crystal & symmetry & system & functional & remark & result \\
\hline
amorphous indium-gallium oxide (3:1 In:Ga) & - & In atom (bonded to 5 O at 2.10 to 2.24 Å), no defects, quench #7 & HSE06 on r2SCAN geometries & such values missed their lab check, which had only other elements; a learned potential made the glass; the sign means little, as η is near 1 & C_Q (e²qQ/h) of ¹¹⁵In -254 MHz \\
interstitial H in amorphous In-Ta-O with an In/Ta atomic ratio of 5/1 & - & averaged over 3 sites with the hydroxyl O coordinated by 1 In and 1 Ta & HSE06 & a learned potential made the glass; not checked against measurements & lowest single-hop barrier for proton transfer to another O, charge +1 0.59 eV \\
elementary step (CH$_{3}$)$_{3}$CNH$_{2}$* → (CH$_{3}$)$_{3}$CNH* + H* on PF$_{3}$-covered Mo(110) with 3.6 preadsorbed PF$_{3}$ per nm² & - & lateral cell area: 1.12 nm² & RPBE//rev-vdW-DF2 & - & E$_{a}$ from the adsorbed reactant 1.12 eV; transition-state destabilization relative to the clean surface, both energies referenced to the gas (positive = less stable) 0.29 eV \\
SnS-type PbSnSSe monolayer with Sn and Se on top and Pb and S on the bottom & - & paraelectric phase, on the ferroelectric lattice & r2SCAN & not checked against measurements & energy relative to the polar phase 21.32 meV per 4-atom cell \\
Y–O bond cleavage in Y(OH)F(H$_{2}$O)-OY(OH)$_{2}$(H$_{2}$O) (a cluster model of Y$_{2}$O$_{3}$) by H$_{3}$PO$_{4}$ in aqueous solution & - & 3 additional explicit water molecules, 1 M etchant, pathway in which the metal first binds the incoming group & ωB97M-V/C-PCM//B3LYP-D4 & this method missed its lab check; includes the metal's uptake of water; the metal may hold too few waters; forms with a further bridge, which can be much lower, were left out & ΔG(separated reactants → reactant complex) at 25 °C -161.2 kJ mol⁻¹; Gibbs energy of activation Δ‡G for TS1 measured from the isolated reactants (formation of the Y-O bond, 25 °C) -165.6 kJ mol⁻¹; G(first intermediate) − G(separated reactants) at 25 °C (intermediate with the bond intact and a new non-water group on the metal) -223.7 kJ mol⁻¹; Gibbs energy of the Y–O bond-forming transition state (TS2) at 25 °C measured from the reactants at infinite separation -230.1 kJ mol⁻¹; ΔG(separated reactants → Int2) at 25 °C, with the bond still intact and a new ligand other than water on the metal -231.3 kJ mol⁻¹ \\
hydroxylated (-111) surface of monoclinic HfO$_{2}$, with 2.3 terminal and 2.3 bridging OH per square nanometre & - & ordered monolayer of the silanetriol C12H28O3Si (O-H* + R-Si(OH)3 → O-Si(OH)2R* + H2O, R = dodecyl), grafting density 4.58 molecules/nm², 2 per simulation cell & r2SCAN+rVV10 on rev-vdW-DF2 geometries & this kind of calculation missed its lab check; such changes were mostly too negative; the silanes aren't cross-linked & work function shift relative to the uncoated surface, from the vacuum potential step in the absence of band bending -0.01 eV \\
interstitial H near the interface of amorphous Al2O3 on bixbyite In2O3(001) & - & 2.6 Å into the bixbyite In2O3 from interface 2, bonded to 1 O at charge +1, bonded to 1 Al + 1 In at charge -1 & TASK & one site in one model; a metastable level in HSE06; not converged with the cell's size; its depth differs with its charge; the same calculation in HSE06 missed its lab check & E(0/-1) − E$_{V}$ in bixbyite In$_{2}$O$_{3}$ 0.60 eV \\
monoclinic IGZO & P2/m & Co$_\text{Ga}$ center, Ga and Zn ordered in rows, charge -1, spin 3/2, about Cs symmetry, nucleus: In with 6 O at 2.15 to 2.22 Å, 3.6 Å from the atom with the most spin, mean of 2 alike & HSE06 & - & ¹¹⁵In nuclear quadrupole coupling constant 159 MHz; EFG asymmetry parameter η 0.61; spin density integrated over the atom's Voronoi cell 0.001 electrons; site-projected net spin of s character (PAW sphere) 0.001 electrons; p-projected spin magnetization within the atom's PAW sphere 0.001 electrons \\
pristine Pt(111) & - & ordered monolayer of the phosphonic acid C11H23O3P (R-PO(OH)2 → RPO3H* + ½ H2, R = undec-10-enyl), grafting density 3.75 molecules/nm², 1 per simulation cell & optB88-vdW on rev-vdW-DF2 geometries & this kind of calculation missed its lab check; such changes were mostly too negative; noisy by about 0.05 eV & work function change upon coating -1.58 eV \\
amorphous indium-gallium oxide (2:1 In:Ga) & - & H atom (of a hydroxyl; nearest O at 1.003 and 1.64 Å; its O has Ga at 1.89 Å (which has 4 O), In at 2.33 Å (6 O), In at 2.35 Å (6 O)) at interstitial H (charge +1; as a hydroxyl; nearest metals Ga at 2.3 Å, In at 2.4 Å, Ga at 2.6 Å, In at 3.0 Å and In at 3.4 Å) & r2SCAN & such values missed their lab check, which had only other elements; a learned potential made the glass & C_Q (e²qQ/h) of ²H 0.190 MHz; EFG asymmetry parameter η 0.16 \\
C & Fd-3m & Na on C's site, charge 0, spin 3/2, about Td symmetry, nucleus: C with 4 C at 1.48 to 1.55 Å, 1.48 Å from the atom with the most spin, mean of 12 alike & r2SCAN on HSE06 geometries & in a test radical the isotropic part was over 25% off the all-electron value & A$_{iso}$(¹³C) -6.87 MHz; ¹³C anisotropic hyperfine parameter b (A∥ = a + 2b) 0.56 MHz \\
elementary step MoF$_{5}$(ads) + Si(ads) → MoF$_{4}$(ads) + SiF(ads) on tetragonal MoSi$_{2}$(110) (Mo/Si termination) & - & - & rev-vdW-DF2 & this method puts whole depositions too far uphill & energy of reaction with all species adsorbed separately -0.74 eV \\
the reaction Cu(cod)* → Cu* + cod* on Al/Cu-terminated θ-CuAl2(101) & - & cod: 1,5-cyclooctadiene & RPBE//rev-vdW-DF2 & the saddle has no imaginary mode on a rigid slab; an earlier saddle may be higher; the top lies below the separated reactants or products & E$_{a}$ from the adsorbed reactant -0.02 eV \\
substitutionally Te-doped InAlP$_{2}$ (P-4m2, 1.56% of P sites, 3.4×10²⁰ cm⁻³) & - & ordered-alloy model without spin-orbit coupling, periodic arrangement of neutral dopant atoms, undoped bulk r2SCAN cell dimensions & LAK on r2SCAN geometries & not checked against measurements & dopant-induced VB edge shift (host-core reference) -0.018 eV; retained spectral weight at the valence band maximum (VBM) 99 %; Te contribution to the valence band maximum 1.2 %; dopant-induced CB edge shift (host-core reference) -0.039 eV; Bloch spectral weight of the CB edge 96 %; proportion of the CBM wavefunction residing on Te 1.3 % \\
RhF6 adsorbed on Si-terminated MnP-type RhSi(011) (axes b < a < c) precovered with 7.6 Cl per nm² & - & 1.58 nm² cell & rev-vdW-DF2 & this method missed its lab check on clean surfaces; the layer rearranges into a higher form than its reference, and a lower one may exist; an adsorbed state may be short-lived; it may split as it lands & energy of adsorption (negative = exothermic) -4.48 eV; adsorption energy penalty vs. the clean surface (positive = weaker binding) 1.80 eV \\
amorphous In-Ga-Zn oxide (In:Ga:Zn = 1:4:1) & - & Ga atom (neighbours O at 1.85, 1.95, 1.97 and 2.22 Å; H at 1.57 Å; nearest metal Ga at 3.10 Å; 1.57 Å from the defect) at interstitial H (charge -1; as H on metal; nearest metals Ga at 1.6 Å, Zn at 2.4 Å, Ga at 2.8 Å, Zn at 2.9 Å and Ga at 3.0 Å) & HSE06 ΔSCF on r2SCAN geometries & not checked against measurements; a learned potential made the glass; usually not the lowest form at this charge; without the cell's charged background, about 0.2 eV higher per unit of positive charge & ΔE$_{B}$(Ga 2p) with respect to the pristine-film Ga average -0.33 eV \\
adsorbate-free TiN(100) & - & ordered monolayer of the alkyne C8H6 (R-C≡CH → RCC* + ½ H2, R = phenyl), grafting density 3.2 molecules/nm², 2 per simulation cell & rev-vdW-DF2 & - & average number of bonds between adsorbate and surface, N$_{b}$ 2 per molecule; mean C_ads–Ti_surf bond length 2.34 Å \\
a-InGaZnO (In:Ga:Zn = 4:1:1) & - & O atom (of a hydroxyl; neighbours Ga at 1.94 Å (which has 4 O), In at 2.20 Å (3 O), In at 2.32 Å (6 O); H at 1.019 Å; 1.02 Å from the defect) at interstitial H (charge -1; as a hydroxyl; nearest metals Ga at 2.5 Å, Ga at 2.5 Å, In at 2.6 Å, In at 2.7 Å and In at 2.8 Å) & r2SCAN & not checked against measurements; a learned potential made the glass; the structure isn't a minimum in HSE06; metals trap two of the electrons, and in HSE06 such forms are almost never as stable as charge +1; without the cell's charged background, about 0.2 eV higher per unit of positive charge; with the core hole its sign may differ & O 1s binding energy shift without final-state effects, relative to the O average in the defect-free film 1.48 eV; change in the atom's initial-state O 1s binding energy on introducing the defect 1.40 eV \\
MgZnO$_{2}$:In (Pmc2₁, No. 26) with In substituting for 3.12% of the Mg (6.6×10²⁰ cm⁻³) & - & ordered-alloy model without spin-orbit coupling, periodic arrangement of neutral dopant atoms, undoped bulk r2SCAN cell dimensions & TASK on r2SCAN geometries & the same calculation in HSE06 missed its lab check & Moss–Burstein shift from rigid-band filling of the pure host to the same electron concentration 0.695 eV; Drude effective mass of the dopant-free host with as many conduction electrons, modelled with rigid bands 0.459 mₑ; unscreened plasma energy of the undoped host in the rigid-band approximation at the same electron concentration 1.41 eV \\
α-cristobalite SiO2(101) with 4.9 NH2 per nm² & - & reaction N-H* + MgCp2 → N-Mg(C5H5)* + CpH (first ligand exchange), 1.63 nm² cell & r2SCAN+rVV10 & the surface is metastable, as it has a lower form & pre-reaction HOMO level of the slab relative to E$_{vac}$ -5.93 eV; lowest unoccupied energy level of the starting slab with respect to vacuum -0.50 eV; position of the slab's highest filled level on the vacuum scale following the reaction and release of any volatile product -5.39 eV; post-reaction slab LUMO (vs. vacuum, any volatile product removed) -0.97 eV \\
the reaction Al(CH3CH(CH2)CH3)3* → Al(CH3CH(CH2)CH3)2* + CH3CH(CH2)CH3* on Al/Ni-terminated NiAl(110) precovered with 1.2 iPr-amd per nm² & - & 1.64 nm² cell, iPr-amd: N,N'-diisopropylacetamidinate & harmonic transition-state theory on r2SCAN+rVV10//rev-vdW-DF2 & the same calculation in rev-vdW-DF2 missed its lab check on clean surfaces' barriers; it may split as it lands; getting through the layer probably has a higher barrier; may be too fast, as any rise to the separated fragments isn't counted & log10 k$_{fwd}$ (s⁻¹) at 200 °C 7.3; log10 k$_{fwd}$ (s⁻¹) at 300 °C 7.7; log10 k$_{fwd}$ (s⁻¹) at 400 °C 8.1 \\
TaF5 adsorbed on Si-terminated TaSi2(10-12) precovered with 6.5 I per nm² & - & 1.53 nm² cell & RPBE//rev-vdW-DF2 & the same calculation in rev-vdW-DF2 missed its lab check on clean surfaces; the surface itself rearranges; an adsorbed state may be short-lived; the search may have missed a lower arrangement of the layer; it binds differently on the clean surface & adsorption energy penalty vs. the clean surface (positive = weaker binding) 0.08 eV \\
gas-phase proton-transfer ligand exchange between MoO$_{2}$I$_{2}$ and HN(CH$_{3}$)$_{2}$ forming MoO$_{2}$(N(CH$_{3}$)$_{2}$)I + HI & - & - & PBE0-D3(BJ)//ωB97X-D3(BJ) & the same calculation in ωB97M-V missed its lab check on transition metals' reaction enthalpies & heat of reaction ΔH at 298 K 11.0 kJ mol⁻¹ \\
subsurface O (interstitial) at stepped Ru(10-15) & - & weakest-bound O at 14.8 atoms/nm² (15/cell), most stable subsurface site at depth ≤ 2.15 Å, others still adsorbed & rev-vdW-DF2 & - & O local vibrational mode (LVM) frequency, lowest of three, host frozen 442 cm-1; O vibrational frequency (second highest of three modes, frozen lattice) 485 cm-1; ν$_{max}$(O) (highest of 3 modes, fixed host) 601 cm-1 \\